When the reaction Si-H* + MoCl5 → Si-Cl* + MoHCl4 on H-passivated Si(110) with a single H bonded to every outermost Si atom (1.25 nm² supercell) is calculated with r²SCAN+rVV10, the Si-Cl distance at the transition state (a bond that the reaction forms) is 2.90 Å, the Mo-H distance at the transition state (a bond that the reaction forms) is 1.82 Å, the Si-H distance at the transition state (a bond that the reaction breaks) is 1.65 Å and the lower bound on the transition state's imaginary frequency is 142 cm-1.